Computed values

When C20H20N4O6S2 (P-1) is calculated with r²SCAN+rVV10, the n(C 2p) per atom summed over filled states is 2.8, the centre of gravity of the occupied C 2p states with respect to the top of the valence band is -4.96 eV, the n(H 1s) per atom summed over filled states is 0.6, the centre of gravity of the occupied H 1s states with respect to the top of the valence band is -6.43 eV, the n(O 2p) per atom summed over filled states is 4.9 and the centre of gravity of the occupied O 2p states with respect to the top of the valence band is -3.04 eV. We ran r2SCAN meta-GGA on CaLa3Ru (P1) and found that its minimum La–Ru interatomic distance is 2.67 Å, its minimum Ca–Ru interatomic distance is 2.98 Å and its minimum Ca–La interatomic distance is 3.87 Å. When BaCaMgSn2 (I-4m2) is calculated with r2SCAN meta-GGA, the avg. Bader charge (Ba) is 1.27 e, the avg. Bader charge (Ca) is 1.30 e, the avg. Bader charge (Mg) is 1.28 e and the avg. Bader charge (Sn) is -1.93 e. When MnCo2NiGa4 (R-3m) is calculated with r2SCAN meta-GGA, the n(Ga 4s) per atom summed over filled states is 1.1, the occupied Ga 4s band centre relative to E_F is -7.87 eV, the n(Ga 4p) per atom summed over filled states is 2.4 and the occupied Ga 4p band centre relative to E_F is -4.66 eV. We ran r2SCAN meta-GGA on Y3MgAl (Cmcm) and found that its mean Y Bader volume is 23.2 Å3, its mean Mg Bader volume is 21.1 Å3 and its mean Al Bader volume is 42.5 Å3. When ZrNBr (Pmmn) is calculated with r²SCAN+rVV10, the formation enthalpy is -1.90 eV per atom. We ran HSE06 hybrid DFT on RbCuAl(PO4)2 (P21/c) and found that its largest magnitude of the magnetisation integrated over one Cu-centred atomic sphere is 0.77 μB. We ran r2SCAN meta-GGA on ScNbNi4Al2 (P4/mmm) and found that its lightness (L*) is 74, its colour parameter a* is -3, its yellowness (b*) is 1 and its C* is 3. We ran r²SCAN+U on Pu7O12 (R-3) and found that its density of states at the Fermi level is 0.83 per eV per atom. When Sr2Pd6GeBi (C2/m) is calculated with r2SCAN meta-GGA, the optical reflectivity R at 450 nm is 52 %, the optical reflectivity R at 550 nm is 51 %, the optical reflectivity R at 633 nm is 49 % and the optical reflectivity R at 650 nm is 49 %. When La3HfN4 (Cmmm) is calculated with r2SCAN meta-GGA, the real part of the dielectric function at 633 nm is 4.7 and the absorptive part ε_2 of the complex permittivity for 633 nm light is 2.8. When Ba3SrAg4 (Pmm2) is calculated with r2SCAN meta-GGA, the imaginary dielectric function ε_2 (interband only) at 3 eV is 4.7 and the imaginary dielectric function ε_2 (interband only) at 5 eV is 3.0. We ran HSE06 hybrid DFT on ZrTiI6 (C2/m) and found that its theoretical energy gap is 1.36 eV. When RaSrSi (Pnma) is calculated with r2SCAN meta-GGA, the n(Si 3p) per atom summed over filled states is 4.4 and the centre of gravity of the occupied Si 3p states with respect to the top of the valence band is -0.92 eV. When In7Ga2Sn2 (C2/m) is calculated with r2SCAN meta-GGA (remark: elastically unstable), the elastic constant C11 is 49.2 GPa, the elastic constant C12 is 36.5 GPa, the elastic constant C13 is 39.3 GPa, the elastic constant C22 is 46.4 GPa, the elastic constant C23 is 41.4 GPa and the elastic constant C33 is 56.2 GPa. We ran r²SCAN+rVV10 shifted to the HSE06 gap on CdS2O6F2 (P-3) and found that its refractive index at 589 nm (E ⊥ c) is 1.57 and its refractive index n_c at 589 nm is 1.51.